DFT results

Sn2Pb3S2Se3 in R3m; PBEsol; energy of formation: -0.50 eV per atom
monoclinic Zr₂Au₄Zn₃ in #12; r²SCAN; energy of formation: -0.41 eV per atom
TiPtO4 in P2/m; HSE06 (remark: doubtful: it includes the strain energy of another functional's geometry); energy of formation: -1.88 eV per atom
tetragonal Ti₅MnRh₄ in #123; r2SCAN+rVV10; energy of formation: -0.72 eV per atom